Simulation summary

formula	theory	remark	atomic adsorption energy at the ascending step edge, relative to the free atom (negative if bound) [eV]
single Cu adatom at an Ni-substituted close-packed step of Cu(100), with every second edge atom replaced by Ni	GGA-PBEsol	the same calculation in r2SCAN+rVV10 missed its lab check on metal adatoms; the added element's arrangement is assumed	-3.879
single Mo adatom at an In-substituted close-packed step of Mo(110), with every second edge atom replaced by In	RPBE	the same calculation in r2SCAN+rVV10 missed its lab check on metal adatoms; the adatom is metastable, as it's lower once it enters or rearranges the surface; the added element's arrangement is assumed	-5.130
a single Ir adatom at a B step (with a triangular microfacet), with Mg in every second site of its edge, of Ir(111)	GGA-PBEsol	the same calculation in r2SCAN+rVV10 missed its lab check on metal adatoms; the adatom is metastable, as it's lower once it enters or rearranges the surface; the added element's arrangement is assumed	-7.256
single Rh adatom at an A-type step on Rh(111) with 50% Sn in the edge row, at every other site	GGA-PBEsol	the same calculation in r2SCAN+rVV10 missed its lab check on metal adatoms; the added element's arrangement is assumed	-6.157